Computed values

Crystal, Space group, Case, Theory, Remark, Net moment [μB per atom]
TiCsTe2, C2/c, "(001) face, film 5.9 angstroms in thickness", r²SCAN, -, 0.2
GdCoPb2Si, Fmm2, -, PBEsol+U, -, 1.4
rhombohedral holmium oxide fluoride, -, -, HSEsol, -, 1.3
La3Cr2N6, I4/mmm, -, r²SCAN, doubtful, 0.2
Ru2SmSi2, I4/mmm, -, PBEsol+U, -, 1.0
PtCo4Rh2, R3m, "(11-20) face, film 3.9 angstroms in thickness", GGA-PBEsol, -, 1.3
Ga2Ru3Mn, P2/m, -, r²SCAN, -, 0.4
RuNb2, -, "thin film exposing the (001) face, ~10 Å thick, outermost Nb replaced by V", GGA-PBEsol, -, 0.7
TiYGe, I4/mmm, "(100) face, film 8.0 angstroms in thickness", GGA-PBEsol, -, 0.2
NiCu3Pt3Co, C2, -, GGA-PBEsol, doubtful: it relaxed to a cell whose proportions differ from the given one's by over 8%, 0.4
NiPt4Fe4, I4/mmm, "(110) face, film 11.4 angstroms in thickness", HISS, "doubtful: the run may have ended in a false, metastable or unconverged electronic or spin state", 1.8
Ni2PdPtFe2, P4/mmm, "(101) face, film 10.2 angstroms in thickness", HSE, -, 1.5
Co8Al, I4/mmm, "(110) surface, 10.5 Å film", r²SCAN+rVV10, -, 1.6
Pd2Rh7Ni, C2, -, r²SCAN+rVV10, -, 0.3
ZnNi2Mn, Fm-3m, -, HSE, -, 1.3
CrFeYSi2, I-4m2, "(100) face, film 7.7 angstroms in thickness", TASK, -, 1.0
spinel Ni2MnO4, -, -, r²SCAN, doubtful: two programs disagree under PBEsol, 1.0
Al2MnTi, P4/mmm, -, GGA-PBEsol, -, 0.6
manganese monoselenide, P63/mmc, "(11-20) face, film 3.8 angstroms in thickness", HSE, not the ground state, 2.5
MnPdCoNi5, Amm2, -, GGA-PBEsol, -, 1.1
rutile VO2, P42/mnm, -, PBEsol+SOC, -, 0.3
Fe5Sb4, Imm2, -, HSE, -, 1.5
CoRh4, I4/m, -, HISS, -, 1.1
NiCo2Fe, R3m, "(11-20) face, film 6.2 angstroms in thickness", GGA-PBEsol, -, 1.7
Pd4Ni4PtFeMn2, P1, -, r²SCAN+rVV10, -, 1.3
MnSc2Ge2, P4/mbm, "(100) face, film 6.5 angstroms in thickness", HISS, not the ground state, 1.0
ZrMoO4, I41/amd, "(110) surface, 8.8 Å film", LDA, doubtful, 0.2
VScO3, Pnma, "(001) face, film 10.0 angstroms in thickness", GGA-PBEsol, -, 0.4
AuMnO3, P21/m, "(100) face, film 13.3 angstroms in thickness", GGA-PBEsol, not the ground state, 0.7
CuRhIrBa, R3m, "(11-20) face, film 8.7 angstroms in thickness", BEEF-vdW, -, 0.0
Cr2ScTe4, C2/m, "(010) face, film 9.9 angstroms in thickness", HSE12s, -, 1.0
Cu3Pt3Co, R3m, "(11-20) face, film 6.6 angstroms in thickness", GGA-PBEsol, -, 0.3